Si₂Ge≡Ge• centre near the SiO$_2$/relaxed Si$_{0.5}$Ge$_{0.5}$(001) interface, 0.9 Å into the Si0.5Ge0.5 from interface 1, total charge 0, reaction: Ge-H + HF → Ge-F + H2; DFT (r2SCAN) (remark: one path at one site in one model; not checked against measurements); activation barrier in the forward direction 1.80 eV; barrier height for the reverse reaction 0.92 eV; reaction energy 0.88 eV
ordered Mg$_{0.5}$Zn$_{0.5}$Se [P$\bar{4}$m2], $\mathrm{Mo_{Mg}}$, an ordered alloy; DD-RSH-CAM; ZPL (h⁺ capture at q = 0) 2.05 eV; reorganisation energy λ for hole capture by a centre of charge 0 0.44 eV; avg. phonon energy (h⁺ capture at q = 0) 24 meV; lower-bound Huang-Rhys factor for capture of a hole by the defect with charge 0 18.1; classical barrier for nonradiative hole capture in charge state 0 1.50 eV; PL peak position for radiative hole capture by the 0 charge state 1.61 eV
bare amorphous InGaZnO4, one impact of a neutral 5 eV F atom, incident along the normal, aimed at a point 0.1 Å from the highest In atom, on a line that passes 1.69 Å from O at the top and 0.10 Å from In 1.2 Å below the top, slab at 0 K, depths below the host's highest atom, negative above it; r²SCAN molecular dynamics (remark: the total energy wasn't well conserved; one trajectory, not a mean; a learned potential made the glass); projectile KE after 56.4 fs 1.60 eV; projectile KE after 74.4 fs 1.17 eV
baddeleyite (ZrO$_2$), $\mathrm{Ta_{Zr}}$-$\mathrm{Cl_{O}}$, charge -2, on the O site with 3 Zr at 2.05 to 2.16 Å, atom: Cl with 3 Zr at 2.44 to 3.31 Å, 1 Ta at 2.46 Å and 8 O at 2.66 to 3.13 Å, part of the defect; DFT (r2SCAN); Cl Bader charge q (ground state) -0.70 e
bixbyite In2O3 [Ia-3], As on O's site, net spin 1 μB at charge +2 and 0 μB at charge +1; DD-r²SCAN (remark: it has rearranged away from the named sites; one charge is never the lowest (negative U); such values missed their lab check); lattice relaxation energy in charge state +2, starting from the relaxed structure of charge state +1 0.81 eV; Huang-Rhys parameter for charge state +2, from the relaxed geometry of charge state +1 26; effective phonon energy ħΩ in charge state +2, along the +2/+1 configuration coordinate 26 meV; lattice relaxation energy in charge state +1, starting from the relaxed structure of charge state +2 0.85 eV; Huang-Rhys parameter for charge state +1, from the relaxed geometry of charge state +2 26; effective phonon energy ħΩ in charge state +1, along the +2/+1 configuration coordinate 28 meV
H$_2$O* → OH* + H* on Ru(0001) precovered with 2.9 CH$_2$CHCH$_2$/nm², 1.02 nm² cell; RPBE//rev-vdW-DF2; reverse reaction barrier with respect to separately adsorbed products 0.99 eV
pristine TiN(100), C atom (in C9H24N3Zr; bonded to 2 H, N and C; C-N 1.45 Å, C-C 1.53 Å; one of 2 alike) of the adsorbed product of the step Zr(NEtMe)4 → Zr(NEtMe)3* + NEtMe*, coverage 0.86 per nm²; PBEsol ΔSCF on r²SCAN+rVV10 geometries (remark: not checked against measurements; the product may have lower forms; the hole is probably overscreened in this small cell); core-level C 1s binding-energy shift (relative to C bonded to 2 H, N and C in gaseous Zr(NEtMe)4, after adding the adsorbate-free surface's work function) -1.44 eV
hafnon (HfSiO$_4$), $\mathrm{Ti_{Hf}}$-$\mathrm{B_{Si}}$, charge 0, spin 1/2, about Cs symmetry, nucleus: Ti with 8 O at 1.98 to 2.28 Å, part of the defect, 2.03 Å from the atom with the most spin; hybrid DFT (HSE06) (remark: transition-metal guests' couplings missed their lab check; a lower, rearranged state exists; much of the isotropic part may be the PAW potential's error; the orbital term is left out, and may be large); principal value of A(⁴⁷Ti) with the smallest magnitude 3.06 MHz; principal value of A(⁴⁷Ti) with the second-largest magnitude 3.34 MHz; ⁴⁷Ti principal hyperfine coupling constant (largest in magnitude) 3.84 MHz; core correction A$_{1c}$ to the isotropic ⁴⁷Ti HFCC -2.05 MHz
Mo(110) with no preadsorbed species, band of the Mo-F stretch of F bonded to Mo and W (mixed with the W-F stretch of F bonded to Mo and W; 2 modes per cell) at the reacting site after the step WF4* → WF3* + F* (earlier: WF6 dissociates at its bond to F, then the fragment gives F to the face), 1.1 nm² cell; DFT (PBEsol) (remark: not checked against measurements; the product may have lower forms); IR intensity per cell from the dynamic dipole normal to the surface 4.4 km/mol
α-Al$_2$O$_3$ [R$\bar{3}$c], $\mathrm{Zn_{Al}}$-$\mathrm{C_{O}}$, charge -1, spin 1, about C1 symmetry, nucleus: Al with 5 O at 1.86 to 1.99 Å and 1 C at 1.94 Å, 1.94 Å from the atom with the most spin; r²SCAN on HSE06 geometries (remark: the isotropic part lacks core polarization); ²⁷Al isotropic hyperfine coupling constant 24.8 MHz; ²⁷Al dipolar hyperfine coupling b (A$_∥$ = a$_{iso}$ + 2b) 4.86 MHz
anosovite-type Ta$_3$N$_5$, $\mathrm{Ag_{i}}$; DD-RSH-CAM (remark: a lower state may be missing; a further charge may be stable; this method missed its lab check); q$_{min}$ (lowest stable charge state) 0.00 e
SiHCl$_3$ on the Si-terminated PtSi(011) surface (axes b < a < c) with a precoverage of 5.1 F per nm², 1.58 nm² cell; r²SCAN+rVV10//rev-vdW-DF2 (remark: the same calculation in rev-vdW-DF2 missed its lab check on clean surfaces); E$_{ad}$ (negative = bound) -0.43 eV; change in adsorption energy relative to the clean surface (positive = weaker binding) -0.01 eV
2H-MoS$_2$ (space group P63/mmc) with Zr replacing 4.17% of the Mo atoms (7.7×10²⁰ cm⁻³), bulk layered crystal, periodic array of neutral dopants, at the undoped r2SCAN+rVV10 lattice, no spin-orbit coupling; TASK on r²SCAN+rVV10 geometries (remark: not checked against measurements; its carriers just fill a band of the ordered array, and might be free in a random alloy); energy shift upon doping of the lowest component of the split valence band maximum -0.684 eV; spectral weight of the lowest sublevel of the split valence band edge 11 %; shift of the second-lowest VBM sublevel (doped − undoped) 0.136 eV; spectral weight (SW) of the second lowest of the levels split from the top of the valence band 86 %
tetragonal GeO$_2$, $\mathrm{Al_{Ge}}$-$\mathrm{Al_{Ge}}$, charge 0, spin 1, about Cs symmetry, nucleus: Al with 6 O at 1.85 to 2.02 Å, part of the defect, 2.02 Å from the atom with the most spin; hybrid DFT (HSE06) (remark: the isotropic part lacks core polarization); principal ²⁷Al hyperfine coupling of smallest magnitude -5.82 MHz; intermediate-magnitude principal component of A(²⁷Al) -7.18 MHz; principal ²⁷Al hyperfine coupling of largest magnitude -7.55 MHz
hexagonal La$_2$O$_3$(0001), originally bare, after O-to-F substitution of 7.5 O per nm² at 2 F per replaced O, 1.20 nm² cell; HSE06//r²SCAN+rVV10 (remark: a rebuilt layer, which a real surface needn't reach); VBM of the upper half of the slab vs. vacuum -6.25 eV; CBM of the slab's upper half vs. vacuum -0.87 eV
second transition state in the aqueous oxidation of the Si-Ge bond of Si(OH)3-Ge(SiH3)3 (a cluster model of SiGe) by peracetic acid, 3 further explicit waters, etchant at 1 mol/L, multistep oxidation; at this point: Ge-O forms, Si-Ge breaks and O-O breaks; ωB97M-V/SMD//B3LYP-D4; Wiberg index of the scissile Si–Ge bond to the leaving group 0.68; IAO partial charge of the central Si 1.62 e; partial charge on the leaving germanium from intrinsic atomic orbital analysis -0.34 e
Ni$_2$Al$_3$ [P$\bar{3}$m1], vacancy-mediated migration of Cd, starting from Cd on Ni's site and a vacancy of Ni, whose lowest pair has Cd moved to Al's site; DFT (r2SCAN) (remark: this method missed its lab check; an upper bound); activation energy of diffusion at a fixed vacancy concentration 2.25 eV
bare m-HfO$_2$($\bar{1}$11) surface, Cl atom (bonded to 2 Hf of the surface) of reacted SiMe2Cl2 (split into C2H6ClSi (on Hf and O) and Cl (on Hf)), coverage 0.76 per nm²; PBEsol ΔSCF on r²SCAN+rVV10 geometries (remark: its lab check passed, but had no case like this; other products may be lower); E$_B$(Cl 2p3/2) (adsorbate-free surface E$_{vac}$ = 0, calibrated to one experimental line) 203.63 eV
bcc Ta, $\mathrm{V_{Ta}}$-$\mathrm{Ge_{Ta}}$, in the lowest form on its migration path; DFT (r2SCAN) (remark: the same calculation in PBEsol missed its lab check); V$_{rel}$ -11.8 Å^3
planar-constrained hexagonal h-ZnO doped with Y on 12.5% of cation sites and charge-balanced by 6.25% cation vacancies, stress-free, one quasi-random Zn39Y6O48 cell; DFT (r2SCAN) (remark: not checked against measurements); cell length a 3.460 Å; cell length c 4.490 Å
short-circuited W(110)/Hf$_{0.5}$Zr$_{0.5}$O$_2$(001)/W(110) capacitor with a polar Pca2_1 film, 8 cation planes thick, ordered alloy, bcc W strained to fit the film, abrupt single-domain model, polarization counted from cubic fluorite, with Mg in place of all the outermost cations and 1 O removed for each outermost cation at its top interface, polarized away from the top interface, at the interface that the polarization points toward; r²SCAN+rVV10 (remark: not checked against measurements; the film became distorted at an interface); N$_{contacts}$/A for Hf(film)–W(electrode) 15.1 per nm²; shortest distance from a film hafnium atom to an electrode tungsten atom 2.87 Å; mean interfacial bond length between film Hf and electrode W 3.33 Å
an α-In2Se3-type monolayer of AlInTe3 (Te-Al-Te-In-Te from the bottom), the polar form is the one with its fourfold metal below, in a form with sixfold metals and the middle anion off-centre, on its own relaxed lattice; r²SCAN+rVV10 (remark: not checked against measurements); energy relative to the polar form 100.65 meV per 5-atom cell
Ru substituted for Si at the (113) twin boundary in TiSi$_2$ (C54 structure), 1.4 solute atoms per nm², with a the shortest axis and c the longest; DFT (r2SCAN) (remark: not checked against measurements); minimum E$_{seg}$ with respect to an equivalent bulk TiSi$_2$ site (negative if bound) -2.44 eV
GaAs (F-43m) with Y on 3.12% of the Ga sites (6.9×10²⁰ cm⁻³), periodic array of neutral dopants, at the undoped r2SCAN lattice, no spin-orbit coupling; DFT (r2SCAN) (remark: not checked against measurements); mean energy of the Y d level in the conduction band relative to the VBM 2.27 eV; bottom of the Y d level in the conduction band, measured from the valence band maximum 2.03 eV; upper edge of the Y d level in the conduction band relative to the VBM 2.55 eV; filling fraction of the Y d band within the conduction band 0.0 %; dopant (Y) contribution to the Y d level within the conduction band (CB) 33 %
first intermediate in the aqueous cleavage of the Si-N bond of Si(SiH3)2(NH2)-NHSiH3 (a cluster model of silicon-rich nitride) by H3PO4, 3 further explicit waters, etchant at 1 mol/L, associative path; at this point: adduct; ωB97M-V/SMD//B3LYP-D4; Wiberg index of the scissile Si–N bond to the leaving group 0.77; IAO partial charge of the central Si 0.93 e; partial charge on the leaving nitrogen from intrinsic atomic orbital analysis -1.14 e; Wiberg bond index (WBI) for the new Si-O bond 0.45
the aqueous cleavage of the Si-O bond of SiF3-OSiH3 (a cluster model of SiO2) by HF, no further explicit waters, etchant at 1 mol/L, associative path; ωB97M-V/SMD//B3LYP-D4 (remark: this method missed its lab check); free energy of the pre-reaction complex with respect to the isolated reactants at 25 °C 13.9 kJ mol⁻¹; ΔG at 25 °C from the separated reactants to the first transition state (Si–F bond formation with hydrogen transfer) 102.0 kJ mol⁻¹; G(adduct intermediate) − G(separated reactants) at 25 °C 16.3 kJ mol⁻¹; G$_{rel}$ of the product complex (25 °C, reference: infinitely separated reactants) 18.2 kJ mol⁻¹
wurtzite AlN [P63mc], W on Al's site, net spin 2 μB at charge +1 and 3 μB at charge 0; DFT (r2SCAN) (remark: the spin is unsure; such values missed their lab check); lattice relaxation energy in charge state +1, starting from the relaxed structure of charge state 0 1.15 eV; Huang-Rhys parameter for charge state +1, from the relaxed geometry of charge state 0 41; effective phonon energy ħΩ in charge state +1, along the +1/0 configuration coordinate 24 meV; lattice relaxation energy in charge state 0, starting from the relaxed structure of charge state +1 0.81 eV; Huang-Rhys parameter for charge state 0, from the relaxed geometry of charge state +1 30; effective phonon energy ħΩ in charge state 0, along the +1/0 configuration coordinate 22 meV
hexagonal Al$_{0.75}$Sc$_{0.25}$N (layered, basal planes fixed flat) with site occupancies of 8.33% Si (cation) and 8.33% C (anion), stress-free, one quasi-random Al32Sc12Si4C4N44 cell; r²SCAN+rVV10 (remark: not checked against measurements); total energy difference with respect to the wurtzite phase 168.1 meV per formula unit
a shorted capacitor of polar (Pca21) Hf0.5Zr0.5O2 (001) between Mo(110) electrodes, 8 cation planes thick, ordered alloy, bcc Mo strained to fit the film, abrupt single-domain model, polarization counted from cubic fluorite, with Zn in place of all the outermost cations and 1 O removed for each outermost cation at its top interface, polarized away from the top interface; LDA on r²SCAN+rVV10 geometries (remark: the same calculation in HSE06 missed its lab check); n-type SBH (polarization away from the interface) 2.07 eV; electron barrier height for polarization directed toward the interface 1.08 eV; hole barrier Φ$_h$ at the interface with negative bound polarization charge 1.94 eV; p-type SBH (polarization into the interface) 2.93 eV
bare Co(0001), band of the Mo-Cl stretch of Cl bonded to Mo (one mode per cell) at the reacting site after the step MoO2Cl2 → MoOCl2* + O*, 0.8 nm² cell; DFT (PBEsol) (remark: not checked against measurements; the product may have lower forms); IR intensity per cell from the dynamic dipole normal to the surface 25 km/mol
solid Mn(C5H4tBu)2, molecular crystal, space group P21/c, 2 formula units per primitive cell; r²SCAN+rVV10//rev-vdW-DF2 (remark: the same calculation in rev-vdW-DF2 missed its lab check on differences between like compounds; melting and decomposition are ignored); decadic logarithm of the saturation pressure p$_{sat}$ in Pa at 25 °C -2.2; decadic logarithm of the saturation pressure p$_{sat}$ in Pa at 50 °C -0.7; decadic logarithm of the saturation pressure p$_{sat}$ in Pa at 100 °C 1.7; decadic logarithm of the saturation pressure p$_{sat}$ in Pa at 150 °C 3.5; T$_{sub}$ at a vapor pressure of 1 Torr 384 K
amorphous mixed oxide of indium, gallium and zinc in the atomic proportions 3:2:1, O atom (bonded to 2 In and 2 Ga; 3.72 Å from the defect) at an O vacancy with two H 2.1 and 4.1 Å away (charge +2; as one H on metal and a hydroxyl; the missing O was bonded to 1 In and 2 Ga; the metals nearest to the vacant site are Ga at 2.4 Å, In at 2.5 Å, Ga at 2.6 Å, In at 3.2 Å and In at 3.3 Å); LAK on r²SCAN geometries (remark: such values missed their lab check; a learned potential made the glass); ¹⁷O QCC (C_Q) 2.46 MHz